DFT results

bare wurtzite ZnO(10-10), ordered monolayer of C6H6O (R-OH → RO* + H*, R = phenyl, H* on a surface anion), 3.98 molecules per nm², 2 per cell by rev-vdW-DF2 (remark: this kind of calculation missed its lab check) => monolayer thickness (top atom of the uncoated surface to top atom of the molecules, excluding H) 4.4 Å